Computed values

Formula; System; Theory; Remark; Result
α-cristobalite SiO2(101) surface with 4.9 NH2 groups per nm²; butanethiol adsorbed, 1.63 nm² surface unit cell, gas-phase pressure of 10 Pa; transition-state theory on optB88-vdW//r²SCAN+rVV10; "not checked against measurements; the slab has a lower form; the surface is metastable, as it has a lower form"; log10 θ_mol,eq (fractional, non-reactive) at 250 °C -6.1
clean Ru(0001) surface; 3-hexyne adsorbed, 1.01 nm² surface unit cell, gas-phase pressure of 10 Pa; transition-state theory on r²SCAN+rVV10; -; log10 θ_mol,eq (fractional, non-reactive) at 250 °C 0.0
clean W(110) surface; "bis(tert-butylimido)bis(dimethylamido)molybdenum adsorbed on a full inhibitor layer of butylphosphonic acid (bound by BuPO3H2 → PC4H10O3* + ½ H2; 5.4 per nm²), 1.48 nm² surface unit cell, gas-phase pressure of 10 Pa"; transition-state theory on r²SCAN+rVV10; "not checked against measurements; the reference layer relaxed to a lower form; with estimated vibrations"; log10 θ_mol,eq (fractional, non-reactive) at 250 °C -9.7
Si-H/NH-terminated β-Si3N4(0001) (6.0 and 6.0 nm⁻², respectively); aniline adsorbed, 1.50 nm² surface unit cell, gas-phase pressure of 10 Pa; transition-state theory on HSE06-D3(BJ)//r²SCAN+rVV10; not checked against measurements; log10 θ_mol,eq (fractional, non-reactive) at 250 °C -6.4
amorphous Al2O3 with 7.2 OH/nm²; "MoCl5 adsorbed on a full inhibitor layer of phenol (bound by phenol + OH* → C6H5O* + H2O; 3.6 per nm²), less one molecule per cell,, 1.11 nm² surface unit cell, gas-phase pressure of 10 Pa"; transition-state theory on r²SCAN+rVV10; "not checked against measurements; one patch of a glass that a learned potential made; the slab has a lower form; with estimated vibrations"; log10 θ_mol,eq (fractional, non-reactive) at 400 °C -3.8
clean TiN(100); "MoO2Cl2 adsorbed on a full inhibitor layer of aniline (bound by aniline → C6H6N* + ½ H2; 4.5 per nm²), 1.78 nm² surface unit cell, gas-phase pressure of 10 Pa"; transition-state theory on optB88-vdW//r²SCAN+rVV10; "not checked against measurements; it binds more strongly between the inhibitors; its electronic state is in doubt; with estimated vibrations"; log10 θ_mol,eq (fractional, non-reactive) at 400 °C -9.7